Pd9CuAg2 [P4/mmm] was studied in r2SCAN meta-GGA, where its Bader partial charge averaged over Pd sites equals -0.07 e, its Bader partial charge averaged over Cu sites equals 0.32 e and its Bader partial charge averaged over Ag sites equals 0.16 e.
Within r2SCAN+U, Mg3NiO4 [Cmmm] is found to have a Bader partial charge averaged over Mg sites of 1.75 e, a Bader partial charge averaged over Ni sites of 1.26 e and a Bader partial charge averaged over O sites of -1.62 e.
Within r2SCAN meta-GGA, Mo2Rh9Ir [P-1] is found to have a Bader partial charge averaged over Mo sites of 0.93 e, a Bader partial charge averaged over Rh sites of -0.17 e and a Bader partial charge averaged over Ir sites of -0.36 e.
Within r2SCAN meta-GGA, Zr5Ni2Sb [I4/mcm] is found to have a Bader partial charge averaged over Zr sites of 1.13 e, a Bader partial charge averaged over Ni sites of -1.86 e and a Bader partial charge averaged over Sb sites of -1.92 e.
RbPb2BiO4 [C2] was studied in r2SCAN meta-GGA, where its Bader partial charge averaged over Rb sites equals 0.84 e, its Bader partial charge averaged over Pb sites equals 1.21 e, its Bader partial charge averaged over Bi sites equals 1.74 e and its Bader partial charge averaged over O sites equals -1.25 e.
Within r2SCAN+rVV10, NiPdSe4 [P2/m] is found to have a Bader partial charge averaged over Ni sites of 0.49 e, a Bader partial charge averaged over Pd sites of 0.27 e and a Bader partial charge averaged over Se sites of -0.19 e.
Rb2BiCuBr6 [Fm-3m] was studied in r2SCAN+rVV10, where its Bader partial charge averaged over Rb sites equals 0.88 e, its Bader partial charge averaged over Bi sites equals 1.43 e, its Bader partial charge averaged over Cu sites equals 0.66 e and its Bader partial charge averaged over Br sites equals -0.64 e.
Within r2SCAN+rVV10, Ba6As2IBr3 [C2/m] is found to have a Bader partial charge averaged over Ba sites of 1.27 e, a Bader partial charge averaged over As sites of -1.94 e, a Bader partial charge averaged over I sites of -0.96 e and a Bader partial charge averaged over Br sites of -0.93 e.